Simulation summary

Within PET-OMat-S (machine-learned potential), neutral V_Zn in Sc4ZnS2 (Cmcm) (28 atoms per supercell, pure elements as reference) is found to have a defect formation enthalpy ΔHf of 1.61 eV. Neutral Sb_Te (next to 2 Bi and 4 Sb) in BiSb5Se6Te3 (P1) (30 atoms per supercell, pure elements as reference) was studied in r2SCAN+D3(BJ), where its defect formation enthalpy ΔHf equals 1.02 eV. Within AM05, neutral V_Sb (site 3 of 3) in In8P3As2Sb3 (Cm) (48 atoms per supercell, pure elements as reference) (remark: doubtful: it includes the strain energy of another functional's geometry) is found to have a defect formation enthalpy ΔHf of 1.53 eV. Within r²SCAN, neutral Nb_Mo in Nb2VMo (Fm-3m) (32 atoms per supercell, pure elements as reference) is found to have a defect formation enthalpy ΔHf of 0.40 eV. Within rev-vdW-DF2, neutral Ga_i in La5Pd2Ga (Fmmm) (32 atoms per supercell, pure elements as reference) (remark: doubtful: it includes the strain energy of another functional's geometry) is found to have a defect formation enthalpy ΔHf of 0.03 eV. Within GGA-PBEsol, neutral O_i in ZnV2O4 (P3m1) (42 atoms per supercell, pure elements as reference) (remark: doubtful) is found to have a defect formation enthalpy ΔHf of -1.30 eV. Within GGA-PBEsol, neutral V_Sr (9-fold site) in Sr5Au2Ga (Fmmm) (32 atoms per supercell, pure elements as reference) (remark: doubtful: it relaxed to a cell whose proportions differ from the given one's by over 8%) is found to have a defect formation enthalpy ΔHf of 1.51 eV. Neutral Li_i in LuF3 (lutetium trifluoride) (Pm-3m) (Lu-rich case, periodic cell with 32 atoms) was studied in PET-OMat-S+D3(BJ) (machine-learned potential), where its defect formation enthalpy ΔHf equals 0.00 eV. Within r²SCAN, a neutral Mg vacancy in Mg2BiO4 (I41/amd) (28-atom cell, from the pure elements) is found to have a defect formation enthalpy ΔHf of 7.04 eV. Within GGA-PBEsol, neutral Ti_Al (5-fold site) in Ti2CoCu3Al2 (Pm) (32 atoms per supercell, pure elements as reference) is found to have a defect formation enthalpy ΔHf of 0.22 eV. Neutral V_K (site 2 of 2) in RbK2LaI6 (R3) (30 atoms per supercell, pure elements as reference) was studied in PET-OMat-S (machine-learned potential), where its defect formation enthalpy ΔHf equals 3.22 eV. Within mBEEF, neutral Ge_Pt (site 3 of 3) in Pt5NiGe3 (Cm) (27 atoms per supercell, pure elements as reference) (remark: doubtful: it includes the strain energy of another functional's geometry) is found to have a defect formation enthalpy ΔHf of 1.49 eV. A neutral Y-on-Mn antisite in YMn2Ge2 (I4/mmm) (25-atom cell, chemical potentials of the pure elements) was studied in PET-OMat-S (machine-learned potential), where its defect formation enthalpy ΔHf equals 1.56 eV. Within GGA-PBEsol, neutral V_Zn (site 1 of 3) in MgZn3O4 (P2_1/m) (32 atoms per supercell, pure elements as reference) is found to have a defect formation enthalpy ΔHf of 4.40 eV. Neutral V_In (site 1 of 2) in ScIn3Al4N8 (C2) (32 atoms per supercell, pure elements as reference) was studied in HSE06 (remark: doubtful: the cell, or its vacuum, may be too small for this result), where its defect formation enthalpy ΔHf equals 5.30 eV. Neutral V_Nb (4-fold site) in Nb5Ga2Sb (I4/mcm) (32 atoms per supercell, pure elements as reference) was studied in HSE06 (remark: doubtful: it includes the strain energy of another functional's geometry), where its defect formation enthalpy ΔHf equals 3.31 eV. Within HSE06, neutral Co_Mn (site 2 of 2) in Mn6IrCo (P-6m2) (24 atoms per supercell, pure elements as reference) (remark: doubtful: it includes the strain energy of another functional's geometry) is found to have a defect formation enthalpy ΔHf of -1.27 eV. Neutral Cd_Hg (site 3 of 3) in Cd4Hg3Te7 (P1) (28 atoms per supercell, pure elements as reference) was studied in PET-OMAD-S (machine-learned potential), where its defect formation enthalpy ΔHf equals -0.50 eV. Neutral Te_Zn (site 2 of 2) in HgZnTe2 (C222) (24 atoms per supercell, pure elements as reference) was studied in HSE06 (remark: doubtful: it includes the strain energy of another functional's geometry), where its defect formation enthalpy ΔHf equals 2.86 eV. Within HSE06, neutral Zr_Ag (12-fold site) in ZrAg2In (P4mm) (32 atoms per supercell, pure elements as reference) (remark: doubtful: it includes the strain energy of another functional's geometry) is found to have a defect formation enthalpy ΔHf of 0.24 eV. Within r²SCAN, neutral V_Os (12-fold site) in MgZn2-type YbOs2 (Yb-rich case, periodic cell with 36 atoms) is found to have a defect formation enthalpy ΔHf of 1.63 eV. Within rVV10, neutral Te_Sb in SbTeI (antimony telluroiodide) (C2/m) (36 atoms per supercell, pure elements as reference) (remark: doubtful) is found to have a defect formation enthalpy ΔHf of 0.95 eV. Neutral F_i in CuSiF6 (cupric hexafluorosilicate) (P-1) (32 atoms per supercell, pure elements as reference) was studied in r²SCAN (remark: doubtful), where its defect formation enthalpy ΔHf equals 1.47 eV. Within r²SCAN, neutral Sc_Se (site 1 of 3) in Sc5TeSe5 (P-1) (33 atoms per supercell, pure elements as reference) is found to have a defect formation enthalpy ΔHf of 3.45 eV.